Simulation summary

formula, symmetry, theory, remark, E_form [eV per atom]
RhCo6Pt, No. 187, BEEF-vdW, doubtful: it includes the strain energy of another functional's geometry, 0.0